Computed values

[r²SCAN] CaRuSi2 (P21/m): formation energy = -0.7 eV per atom
[G0W0 from r2SCAN] matlockite-type SrClF (P4/nmm): theoretical band gap by G0W0 = 9.25 eV
[PBEsol] Nb5Se8 (C2/m): density = 6.97 g/cm³, energy above competing phases = 19 meV/atom, states at Fermi level = 0.25 per eV per atom
[r2SCAN+rVV10] LaIn3I6 (P21/c), (001) surface: ionization energy = 5.9 eV